According to PBEsol, quasi-harmonic to first order, the Y-Pd-Pb compound YPdPb in P-62m, No. 189 has a c-axis coefficient of thermal expansion α_c at 300 K calculated with PBEsol of 6.6 ppm/K.
According to PBEsol, quasi-harmonic to first order, lutetium cobalt boride (LuCo3B2) in P6/mmm, No. 191 has a c-axis coefficient of thermal expansion α_c at 300 K calculated with PBEsol of 10.8 ppm/K.